Crystal & Space group & System & Method & Remark & Result & experiment \\
\hline
HfWO$_4$ & Pc, No. 7 & - & LDA & - & cell volume per atom 10.5 Å^3/atom & - \\
Mg$_2$CdHg$_2$Te$_5$ & I$\bar{4}$m2, No. 119 & (110) in-plane biaxial strain of +3% & LDA & - & average electron effective mass 0.05 m_e & - \\
BiSbTe$_3$ & - & 2D form, isotropic in-plane strain of +3% & PBE+D3(BJ) & - & strain energy 12.48 meV per atom; mean normal membrane stress (tension positive) 1.993 N/m & - \\
Sn$_4$GeSeTe$_4$ & R3m, No. 160 & (0001) in-plane biaxial strain of +2.4% & PET-OMAD-S (machine-learned potential) & - & strain energy 4.845 meV per atom; mean in-plane stress (negative in compression) 1.095 GPa & - \\
GePtF6 & R-3m & - & SevenNet-0 (machine-learned potential) & - & cell volume per atom 17.4 Å^3/atom & - \\
Ca3SiTe & P-6m2 & - & r2SCAN+SOC & - & formation energy from the elements -0.90 eV/atom & - \\
zinc-blende lead selenide & - & - & r2SCAN+rVV10 & doubtful: it includes the strain energy of another functional's geometry & formation energy from the elements -0.38 eV/atom & PbSe (Fm-3m): formation enthalpy = -102.9 kJ/mol (298 K) \\
Na$_2$TaNbO$_6$ & R3, No. 146 & - & SevenNet-l3i5 (machine-learned potential) & - & single-crystal elastic constant C44 41.58 GPa & - \\
SnSiO$_4$ & R$\bar{3}$m, No. 166 & - & rigid-ion Morse (force field) & - & G$_{Hill}$ 22.54 GPa; Hill-averaged Young's modulus 62.78 GPa; single-crystal elastic constant C11 139.2 GPa; single-crystal elastic constant C12 83.09 GPa; single-crystal elastic constant C13 70.46 GPa; single-crystal elastic constant C33 152.0 GPa & - \\
In$_4$Ga$_2$Se$_5$S & - & 2D form, isotropic in-plane strain of +0.75% & PBEsol & doubtful & IP 5.96 eV & - \\
Sc$_2$AlN$_3$ & P$\bar{3}$m1, No. 164 & - & AM05 & - & lowest zone-center optical phonon frequency (negative if imaginary) 187.1 cm-1 & - \\
GaAlSb$_2$ & R3m, No. 160 & - & PBEsol & - & lowest zone-center optical phonon frequency (negative if imaginary) 43.98 cm-1 & - \\
anatase titanium dioxide & I4$_1$/amd, No. 141 & (001) in-plane biaxial strain of +1.2% & GFN1-xTB (tight binding) & - & strain energy 1.920 meV per atom; mean in-plane stress (negative in compression) 2.506 GPa & - \\
SrMnTaO$_5$ & C2/c, No. 15 & - & PBE+U & - & theoretical gap between occupied and unoccupied bands at the sampled k-points (may overestimate the band gap, reported as 0 below 0.1 eV) 1.20 eV & - \\
Si$_2$GeSn & R3m, No. 160 & - & SevenNet-0 (machine-learned potential) & - & formation energy from the elements 0.08 eV/atom & - \\
CuO (cupric oxide) & P4$_2$/mmc, No. 131 & under biaxial strain of +1.5% in the (001) plane, other dimensions fixed & PET-OMat-S (machine-learned potential) & - & lowest zone-center optical phonon frequency (negative if imaginary) 166.7 cm-1 & - \\
CrIn$_2$O$_4$ & Fd$\bar{3}$m, No. 227 & - & LDA & not the ground state; doubtful & density of states within about 0.4 eV of the Fermi energy 0.477 states/eV per atom & - \\
Bi2S3 & - & sheet & PBE0@PBE & - & theoretical band gap E$_g$ 2.32 eV & - \\
HfZr$_3$AlN$_3$ & P$\bar{6}$m2, No. 187 & - & optB88-vdW & - & formation energy from the elements -1.76 eV/atom & - \\
4H-barium manganite & P6$_3$/mmc, No. 194 & (11$\bar{2}$0) in-plane biaxial strain of +3% & PBEsol & not the ground state & (11$\bar{2}$0) out-of-plane strain -1.721 % & - \\
Mg$_6$Cd$_2$CN & P4/mmm, No. 123 & - & SevenNet-0 (machine-learned potential) & without LO-TO splitting & ω$_{max}$(Γ) 531 cm-1 & - \\
Ga3AlIn2N6 & P31m & -1.5% uniaxial strain along [1-100] & PBEsol & - & direction-averaged hole mass m$_h$ (harmonic mean) 0.373 m_e; strain energy 2.072 meV per atom; uniaxial normal stress (compression negative) -3.575 GPa & - \\
KLaRu2Se6 & P4/mmm & - & MACE-MPA-0 (machine-learned potential) & - & formation energy from the elements -0.69 eV/atom & - \\
Mn2PdSSe2 & P3m1 & - & PBEsol & - & net spin moment 1.33 μ_B/atom & - \\